{"formula": "tetragonal Mn2Fe4Pt3Ni3", "sg": "P4mm, #99", "xc": "DFT (PBEsol)", "enthalpy of formation [eV atom⁻¹]": -0.07}
{"formula": "MgScCu2", "case": "slab model of the (10-10) surface, film thickness ~11 Å, plane indexed on the ordered lattice", "xc": "DFT (r2SCAN)", "density of states within about 0.2 eV of the Fermi energy [states/eV per atom]": 0.680}
{"formula": "orthorhombic Mg2ZnO3", "sg": "Ama2, #40", "case": "neutral Mg interstitial (Mg_{i}), 24 atoms per supercell", "xc": "hybrid DFT (HSE06)", "theoretical largest eigenvalue gap in the neighborhood of the Fermi level [eV]": 3.520, "theoretical E_gap (HOMO-LUMO) [eV]": 3.520}
{"formula": "tetragonal SrAuCuGe2", "sg": "I-4m2, #119", "case": "(100) slab, film thickness 6.5 Å", "xc": "DFT (r2SCAN)", "average nearest-neighbor distance ⟨dNN⟩ [Å]": 2.649, "film thickness (nucleus to nucleus) [Å]": 4.878, "smallest interatomic separation [Å]": 2.447}
{"formula": "hexagonal Ta2IrAl3", "sg": "P63/mmc, #194", "case": "neutral Ir-on-Al antisite defect (Ir_{Al}), 36-atom supercell, referenced to the pure elements", "xc": "r²SCAN+SOC", "remark": "doubtful: it includes the strain energy of another functional's geometry", "formation energy E_f [eV]": -0.24}
{"formula": "trigonal Ga3Al3P4As2", "sg": "P3m1, #156", "case": "neutral vacancy on the P sublattice (V_{P}) (site 1 of 4), 48-atom supercell, referenced to the pure elements", "xc": "MACE-MPA-0 (machine-learned potential)", "formation energy E_f [eV]": 2.85}
{"formula": "trigonal ordered W0.5Mo0.5AsBr", "sg": "P3m1, #156", "case": "neutral vacancy on the As sublattice (V_{As}) (next to 3 W), 24 atoms per supercell", "xc": "r²SCAN+D3(BJ)", "average outward movement of the atoms coordinating the defect site [Å]": -0.054, "maximum atomic displacement in the host lattice [Å]": 0.066}
{"formula": "tetragonal RuNiCuAl2", "sg": "I4mm, #107", "xc": "PET-OMat-S (machine-learned potential)", "softest optical mode frequency at q = 0 (negative if unstable) [1/cm]": 135.6}
{"formula": "Sn4PtS8Se2", "sg": "Cm", "case": "Sb substituting for Se (site 2 of 2), 1 in 4", "xc": "DFT (r2SCAN)", "theoretical largest eigenvalue gap in the neighborhood of the Fermi level [eV]": 0.355, "theoretical E_gap (HOMO-LUMO) [eV]": 0.000}
{"formula": "monoclinic ordered Mg0.2Cd0.8Se", "sg": "Cm, #8", "xc": "DFT (PBEsol)", "average volume per atom [Å3/atom]": 27.7}
{"formula": "monoclinic Ge5Si2", "sg": "Cm, #8", "case": "neutral vacancy on the Si sublattice (V_{Si}) (site 1 of 4), in the germanium-rich limit, using a cell of 42 atoms", "xc": "hybrid DFT (HSE06)", "remark": "doubtful: it includes the strain energy of another functional's geometry", "formation energy E_f [eV]": 3.65}
{"formula": "tetragonal Fe4Pd4Ni", "sg": "I4/mmm, #139", "case": "(001) slab, film thickness 7.2 Å", "xc": "DFT (PBEsol)", "density of states within about 0.2 eV of the Fermi energy [states/eV per atom]": 1.030, "highest spin moment of any atom [Bohr magnetons]": 3.014}